We ran HSE06 (partly with r2SCAN force constants) + T-matrix and Boltzmann transport on Cu at the C position (CuC) in 3C-silicon carbide (neutral charge state, spin magnetic moment 3 μ_B) (remark: the same calculation in r2SCAN missed its lab check; leaves out scattering by the defect's spin or reorientation; may not be converged in the phonon mesh; rough, as it's largely extrapolated to long waves; from a small supercell, whose images affect the defect strongly) and found that its lattice thermal conductivity at 300 K (1e21 defects/cm³) is 77.6 W/(m K).
We ran r2SCAN + T-matrix and Boltzmann transport on Cr at the Hf position (CrHf) in monoclinic hafnia (P21/c) (defect conc. 1E20/cm3, q = -1, 3 unpaired e⁻, directional avg., excl. free-carrier scattering) (remark: this method missed its lab check on dopants that give free carriers; the defect's scattering is probably a little low; leaves out scattering by the defect's spin or reorientation; the host's anharmonic force constants fit less well than usual) and found that its lattice thermal conductivity at 300 K (free paths limited by boundaries to 20 nm) is 4.95 W/(m K), its lattice thermal conductivity at 300 K (free paths limited by boundaries to 100 nm) is 7.61 W/(m K) and its lattice thermal conductivity at 300 K (free paths limited by boundaries to 1000 nm) is 10.6 W/(m K).